[BEEF-vdW on rescaled rev-vdW-DF2 geometries] one silver atom incorporated on the iridium sublattice of IrAl at 2.3 Å below the Al/Ir-terminated (110) face (remark: the same calculation in rev-vdW-DF2 missed its lab check on pure metals): substitutional formation energy E_form (Ag supplied by solid silver, Ir removed to solid iridium) = 1.80 eV, E_seg (vs. equivalent site 4.4 Å deep, negative when this site is preferred) = -0.56 eV
[r²SCAN+rVV10] unsupported (011) nanosheet comprising 4 cationic layers of orthorhombic Pca21-ZrO2, P ∥ c, F⁻(ads) on the P+ face and substitutional F_O on the P− face, 1 of each per 38 Å² cell (remark: not checked against measurements): ⟨q_Bader⟩ of cations in cation layer 1 (numbered from the surface that P points to) = 2.65 e, ⟨q_Bader⟩ of cations in cation layer 2 (numbered from the surface that P points to) = 2.65 e, ⟨q_Bader⟩ of cations in cation layer 3 (numbered from the surface that P points to) = 2.68 e, ⟨q_Bader⟩ of cations in cation layer 4 (numbered from the surface that P points to) = 2.62 e
[HSE06 (partly with r²SCAN force constants) + T-matrix and Boltzmann transport] GaN, B_N, q = +4, B relaxed off-site to a vacancy–interstitial-like geometry, no electron–phonon scattering, isotropic average (remark: the same calculation in r2SCAN missed its lab check on dopants that give free carriers; the defect's scattering is probably a little low; rough, as it's largely extrapolated to long waves; from a small supercell, whose images affect the defect strongly; the force constants are rough): 300 K lattice thermal conductivity at a defect density of 1E21 cm-3 = 18.1 W/(m K)
[ωB97M-V//ωB97X-D3(BJ)] the gas-phase reaction SiCl3(CH2CH2CH3) + Si(OCH3)(OSiH3)3 → Si(OSiH3)3(OSiCl2(CH2CH2CH3)) + CH3Cl, second reactant: a molecular model of a methoxy group; surface modeled: silica (remark: not checked against measurements): ΔrH(298 K) = -67.1 kJ mol⁻¹, Gibbs free energy of reaction at 100 °C and 1 bar = -46.9 kJ mol⁻¹, Gibbs free energy of reaction at 200 °C and 1 bar = -41.6 kJ mol⁻¹, Gibbs free energy of reaction at 300 °C and 1 bar = -36.4 kJ mol⁻¹, Gibbs free energy of reaction at 400 °C and 1 bar = -31.3 kJ mol⁻¹
[HSE06 on r²SCAN geometries] amorphous In-Ga-Zn-O (In:Ga:Zn = 1:2:1), O atom (bonded to 1 In, 1 Ga and 2 Zn; 2.68 Å from the defect) at an O vacancy (charge +2; the missing O was bonded to 1 In, 1 Ga and 1 Zn; nearest metals Zn at 2.1 Å, Ga at 2.7 Å, In at 2.9 Å, Zn at 3.4 Å and Ga at 3.5 Å) (remark: such values missed their lab check; a learned potential made the glass; includes a lasting rearrangement of the glass; the sign means little, as η is near 1): ¹⁷O C_Q = -2.55 MHz
[DD-RSH-CAM] Si, Ir_Si (remark: not converged with the cell's size; spin-orbit coupling matters here, and is left out; less sure for a partly filled d or f shell): (−/0) acceptor level above the valence band = 0.94 eV, (−/0) acceptor level below the conduction band = 0.14 eV; vs measured: Si (Fd-3m): defect level below the conduction band = 0.24 eV (for Ir, acceptor, substitutional, DLTS)
[r²SCAN+rVV10] polar orthorhombic (Pca21) ZrO2 with Cr on 12.5% of the cation sites and compensating vacancies on 3.12% of the O sites, fully relaxed, single Zr28Cr4O62 SQS: V/N_cation = 33.44 Å³, average anion off-centering along the polar direction, relative to the fluorite sites = 0.239 angstrom, N↑ − N↓ spin moment per cell, starting from parallel spins = 12 μ_B
[PBEsol (partly with r²SCAN force constants) + T-matrix and Boltzmann transport] β-Ga2O3 (space group C2/m), Zn on Ga's site, tetrahedral Ga site, charge -1, no free-carrier scattering, 1e20 defects/cm³, averaged over directions (remark: the same calculation in r2SCAN missed its lab check on dopants that give free carriers; the defect's scattering is probably a little low; probably a little high, from the phonon mesh): decrease in the lattice contribution to the thermal conductivity at room temperature = 5.1 %, thermal resistivity increment ΔW (300 K) = 3.1 m K/kW
[r²SCAN on r²SCAN+rVV10 geometries] gaseous trimethyl(pyrrolidino)silane (SiMe3(NC4H8)), C atom (bonded to 3 H and Si; one of 3 alike), in the isolated-molecule limit: Q_Bader of C (ground state) = -0.72 e, final-state partial charge on C from Bader analysis, including the charge of the core hole = -1.40 e, spread of the C 1s initial-state shifts across like atoms (highest minus lowest) = 0.09 eV
[r²SCAN+rVV10] FSG dielectric (SiOF) with [F] = 7 at.% (Si36F8O68), one H2 molecule, lowest-energy interstitial site of one cell, centre 2.97 Å from the nearest pristine host atom, shortest contact with the host H···F 2.71 Å, static configuration (remark: the glass is a bond-switching model): highest harmonic vibrational wavenumber of the guest in the rigid glass = 4350 cm^-1, 2nd highest harmonic normal-mode frequency of the gas species with the glass network fixed = 290 cm^-1, 3rd highest harmonic normal-mode frequency of the gas species with the glass network fixed = 260 cm^-1, guest harm. vib. freq. (4th highest, glass fixed) = 150 cm^-1
[transition-state theory on r²SCAN on r²SCAN+rVV10 geometries] amorphous Si3N4, one He atom (remark: not checked against measurements; a learned potential made the glass; uncertain by an order of magnitude or more; a real film may be far more permeable): log10 permeability in mol/(m s Pa) at 25 °C (dilute-gas limit, median of 5 cells) = -52.7, log10 permeability in mol/(m s Pa) at 200 °C (dilute-gas limit, median of 5 cells) = -38.2, log10 permeability in mol/(m s Pa) at 400 °C (dilute-gas limit, median of 5 cells) = -30.9, log10 permeability in mol/(m s Pa) at 900 °C (dilute-gas limit, median of 5 cells) = -23.5
[PBEsol on r²SCAN+rVV10 geometries] free-standing (-101) slab of monoclinic (P21/c) HfO2 with 8 cation layers, uncapped, biaxial strain: +3% (remark: not checked against measurements): surface energy (mean of both faces, relative to the equally strained crystal) = 1.33 J m⁻², E_rel (ref. bulk m-phase, P21/c, at zero strain) = 456.1 meV per cation, excess energy of the equally strained parent bulk over the zero-strain bulk monoclinic polymorph (P21/c) = 75.0 meV per cation, absolute vacuum-level difference between the two surfaces = 0.00 eV
[DFT-r2SCAN] the fcc Cu(111) / 3 atomic planes of N-terminated rock-salt TiN(111) / fcc Cu(111) junction, listed from the bottom up, matched at 13:9:13 surface cells, strained by up to 1%, each crystal's close-packed rows turned from the last one's by 14° then 14°, the two leads aligned (remark: an idealized interface): Bader charge per area on the lower Cu (positive = electron loss) = 5.8 e/nm², total Bader net charge of the TiN divided by cross-sectional area = -11.5 e/nm², areal Bader charge density of the top Cu = 5.8 e/nm²
[PBE0-D3(BJ)//ωB97X-D3(BJ)] gas-phase electron-impact dissociative ionization e + GeClBr3 → GeBr3⁺ + Cl + 2e (remark: not checked against measurements): thermochemical reaction threshold ΔE(0 K) = 11.71 eV
[CCSD(T)//ωB97X-D3(BJ)] gas-phase dissociative electron attachment e⁻ + InMe(vinyl) → In(vinyl) + CH3⁻ (remark: not checked against measurements): thermochemical reaction threshold ΔE(0 K) = 0.95 eV
[transition-state theory on optB88-vdW//r²SCAN+rVV10] clean (0001) surface of ruthenium, reaction triazole → C2H3N3* (with its ring open; triazole = 1,2,4-triazole), 1.01 nm² surface unit cell, gas-phase pressure of 10 Pa (remark: r2SCAN+rVV10 missed its lab check on sticking probabilities; with estimated vibrations): common logarithm of the net per-site reaction rate in s⁻¹ at 150 °C, competition from other reactions ignored = 4.5, common logarithm of the net per-site reaction rate in s⁻¹ at 250 °C, competition from other reactions ignored = 4.4, common logarithm of the net per-site reaction rate in s⁻¹ at 350 °C, competition from other reactions ignored = 4.4, common logarithm of the net per-site reaction rate in s⁻¹ at 450 °C, competition from other reactions ignored = 4.3
[PBEsol + Boltzmann transport with a constant mean free path] orthorhombic InPd2 (space group No. 62), r2SCAN cell and atomic positions, with c > a > b (remark: not checked against measurements): three-axis-averaged transverse orbital Δρ/ρ(0) at Bℓ = 100 T nm (ℓ the mean free path) = 2.6 %, three-axis-averaged transverse orbital Δρ/ρ(0) at Bℓ = 1000 T nm (ℓ the mean free path) = 52 %, orbital LMR at B × MFP = 100 T nm (mean of three axes) = 2.0 %, orbital LMR at B × MFP = 1000 T nm (mean of three axes) = 35 %
[r²SCAN with HSE06 band edges] ζ-Nb2O5, Ti_Nb (remark: a further charge may be stable; this method missed its lab check): maximum stable charge state, q_max = 3 e, lowest stable charge state q = -1 e
[LAK ΔSCF on r²SCAN geometries] amorphous InGaZnO4 quenched at 270 K/ps, Ga atom (neighbours O at 1.78, 1.80 and 1.80 Å; nearest metal Ga at 3.17 Å; 2.43 Å from the defect) at an O vacancy (charge +2; the missing O was bonded to 1 In, 1 Ga and 2 Zn; nearest metals In at 2.2 Å, Ga at 2.4 Å, Zn at 2.4 Å, Zn at 2.5 Å and In at 3.6 Å) (remark: not checked against measurements; a learned potential made the glass; without the cell's charged background, about 0.2 eV higher per unit of positive charge): gallium 2p core-level binding energy minus its mean value in the film without defects = 1.36 eV
[r²SCAN with semicore states] amorphous Ga-Zn mixed oxide with a molar Ga-to-Zn ratio of 2:1, Ga atom (bonded to 5 O at 1.87 to 2.07 Å), defect-free, melt-quenched sample 1 (remark: such values missed their lab check; a learned potential made the glass): ⁷¹Ga quadrupole coupling constant (C_Q) = -10.4 MHz
[DFT-PBEsol] polar orthorhombic (Pca21) HfO2 with Co on 3.12% of the cation sites and compensating vacancies on 1.56% of the O sites, zero stress, single Hf31CoO63 SQS, single domain, axis 1 ∥ long axis, axis 3 ∥ P (fluorite reference) (remark: not checked against measurements): C44 = 84 GPa, C55 = 82 GPa, C66 = 121 GPa
[ωB97X-D3(BJ)] gaseous RhCl2Br, name: bromodichlororhodium (remark: a ground state's spin is unsure): zero-point vibrational energy = 0.090 eV
[r²SCAN+rVV10] a shorted capacitor of polar (Pca21) Hf0.5Zr0.5O2 (001) between Mo(110) electrodes, 8 cation planes thick, ordered alloy, bcc Mo strained to fit the film, single domain, polarization counted from cubic fluorite, with Si in place of all the outermost cations at its top interface, polarized away from the top interface (remark: not checked against measurements): polarisation along the film normal at mid-thickness as a proportion of its bulk value = 95 %
[HISS] F occupying the oxygen site in amorphous 10:1:1 In-Ga-Zn oxide, O site, original bond lengths 1.86 Å (Ga) and 2.18, 2.24, 2.28 Å (In), Fermi energy at the CBM, relative to ½F2 and ½O2 (remark: a learned potential made the glass; not checked against measurements; one site in one model; includes a lasting rearrangement of the glass): formation energy in charge state +1 = -0.83 eV